Computed values

Sn2GeSi [P3m1], Ga substituting for Si (next to 1 Ge and 3 Sn), 1 in 8 by DFT (r2SCAN) → density of electronic states g(E) within roughly 0.4 eV on either side of the Fermi level 0.127 states/eV per atom
Ti3Nb3Al2C4 [P-3m1] by DFT-PBE → unit-cell edge length a 3.104 Å, lattice parameter c 18.93 Å
SnGe3Se2Te2 [R3m], neutral Ge-on-Te antisite defect (Ge_Te) (3-fold site), 32-atom simulation cell by rev-vdW-DF2 → average nearest-neighbor outward relaxation at the defect site -0.300 Å, greatest distance moved by any host atom 0.303 Å
hexagonal ZnSe by DFT-PBEsol → unit-cell edge length a 3.976 Å, lattice parameter c 6.533 Å; vs measured: a = 3.98, c = 6.53 Å (wurtzite)
KSbSe2(001) surface [P2/c], 18.8 Å thick film by DFT (LDA) → electron affinity 4.1 eV
Heusler FeCo2Si, Mn atom occupying a Fe lattice site (Mn_Fe), 1 out of 8 by r²SCAN+rVV10 → total spin magnetic moment of the cell 46.91 μB, maximum atom-resolved spin moment 3.403 μB
CoPt2Ni [Pmmm] by PW91 → density of electronic states g(E) within roughly 0.2 eV on either side of the Fermi level 1.116 states/eV per atom, mean carrier speed at the Fermi energy 3.265 10⁵ m/s, near-EF spin polarization -55.57 %, maximum atom-resolved spin moment 1.929 μB
C3Si3N8 [Pm], neutral missing N atom (v_N) (site 4 of 8), 42-atom host supercell, chemical potentials taken from the elemental phases by MACE-MPA-0 (machine-learned potential) → E_f -0.1 eV